Calculated properties

Sc4Fe3CoRh4 in P2/m by PBE -> electronic density of states near the Fermi level (within about 0.4 eV) 0.893 states/eV per atom, spin polarization around the Fermi energy -15.97 %, maximum local spin moment 2.380 μB, excess enthalpy over a mechanical mixture of Imma ScFeRh and Imma ScCoRh -3.490 meV per atom
Ta5Zr2C7 in C2/m, neutral vacant Zr site (Va_Zr), supercell size: 28 atoms by PBEsol -> electronic density of states near the Fermi level (within about 0.4 eV) 0.248 states/eV per atom
MoCrCN in P-6m2, neutral N interstitial (N_i), supercell size: 32 atoms by PBE -> electronic density of states near the Fermi level (within about 0.4 eV) 0.457 states/eV per atom
CuNiTi in I4mm, Fe-for-Ni substitution (Fe_Ni), 1 of 9 replaced by PBE -> electronic density of states near the Fermi level (within about 0.4 eV) 0.508 states/eV per atom
MoTaC2 in P-6m2, Nb-for-Ta substitution (Nb_Ta), 1 of 9 replaced by PBE -> electronic density of states near the Fermi level (within about 0.4 eV) 0.468 states/eV per atom
ZrHf3Te3S2Se3 in Cm by optB86b-vdW (remark: doubtful) -> electronic density of states near the Fermi level (within about 0.4 eV) 0.150 states/eV per atom
SnCuAg2 in Pmm2, Au-for-Ag substitution (Au_Ag) (site 1 of 3), 12.5% Au doping by PBE -> electronic density of states near the Fermi level (within about 0.4 eV) 0.266 states/eV per atom
HfTiNb4Mn2P4 in Pm by PBE -> electronic density of states near the Fermi level (within about 0.4 eV) 0.547 states/eV per atom, spin polarization around the Fermi energy 2.61 %, maximum local spin moment 2.291 μB
GeSb2Se4 in R-3m, neutral vacant Se site (Va_Se) (next to 3 Ge and 3 Se), supercell size: 28 atoms by SCAN -> electronic density of states near the Fermi level (within about 0.4 eV) 0.341 states/eV per atom
Zr7HfN8 in I4/mmm, Sn-for-Zr substitution (Sn_Zr) (site 3 of 3), 14.3% Sn doping by PBE -> electronic density of states near the Fermi level (within about 0.4 eV) 0.317 states/eV per atom
Nb3TaAl4Te16, 2D form by PBE -> electronic density of states near the Fermi level (within about 0.4 eV) 0.403 states/eV per atom
PtCoSi2 in Pmc2_1, Au-for-Pt substitution (Au_Pt), 25% Au doping by MS2 -> electronic density of states near the Fermi level (within about 0.4 eV) 0.237 states/eV per atom